Within DD-PBE0 on HSE06 geometries, a B_Mg-Sc_Mg pair in rock-salt magnesium oxide (charge -1, spin 1/2, about Cs symmetry, nucleus: Mg with 6 O at 2.01 to 2.40 Å and 1 B at 2.33 Å, 2.33 Å from the atom with the most spin, mean of 2 alike) (remark: the isotropic part lacks core polarization) is found to have an isotropic HFCC of magnesium-25 of -6.07 MHz and an axial component b of the ²⁵Mg hyperfine tensor (A∥ = A_iso + 2b) of -0.68 MHz.